Calculated properties

1. MoRh5Pt2 (Pbam): r²SCAN width of the hyperbolic region 0.00 eV, mean imaginary dielectric constant ε₂ due to interband transitions at wavelengths of 800 to 2500 nm 106
2. BaPdGe2 (Cmcm): r²SCAN width of the hyperbolic region 0.00 eV, mean imaginary dielectric constant ε₂ due to interband transitions at wavelengths of 800 to 2500 nm 23
3. Pd$_2$CuP (Pnma): r²SCAN width of the hyperbolic region 0.00 eV, mean imaginary dielectric constant ε₂ due to interband transitions at wavelengths of 800 to 2500 nm 35
4. AuInGa$_4$ (C2/m): r²SCAN width of the hyperbolic region 0.00 eV, mean imaginary dielectric constant ε₂ due to interband transitions at wavelengths of 800 to 2500 nm 91
5. ScPtZn$_4$ (Pmma): r²SCAN width of the hyperbolic region 0.00 eV, mean imaginary dielectric constant ε₂ due to interband transitions at wavelengths of 800 to 2500 nm 38
6. Mg$_3$Pt$_2$AuGa$_3$ (P-62m): r²SCAN width of the hyperbolic region 0.00 eV, mean imaginary dielectric constant ε₂ due to interband transitions at wavelengths of 800 to 2500 nm 48
7. LaIr$_3$Pd$_2$ (P6/mmm): r²SCAN width of the hyperbolic region 0.00 eV, mean imaginary dielectric constant ε₂ due to interband transitions at wavelengths of 800 to 2500 nm 53
8. La2Au2Bi (P4/mbm): r²SCAN+rVV10 width of the hyperbolic region 0.00 eV, mean imaginary dielectric constant ε₂ due to interband transitions at wavelengths of 800 to 2500 nm 37